Simulation summary

Crystal, Symmetry, Theory, Result
MgZn3S2Se2, "C2, No. 5", PET-OMAD-S (machine-learned potential), ΔH_f -0.88 eV atom⁻¹
MgTaIr2, "P4/mmm, No. 123", PET-OMAD-S (machine-learned potential), lowest zone-centre optic mode frequency (negative when imaginary) 94.27 cm-1